Computed values

| Formula | Symmetry | System | Method | Electronic DOS in a window of about ±0.2 eV centered on the Fermi energy [states/eV per atom] | Electron spin polarization in an energy window around E<sub>F</sub> [%] | Largest on-site spin moment [Bohr magnetons] |
|---|---|---|---|---|---|---|
| Fe<sub>5</sub>NiPt<sub>4</sub> | P4/mmm | under uniaxial strain of +0.75% in the [001] direction | BEEF-vdW | 0.657 | -45.77 | 2.865 |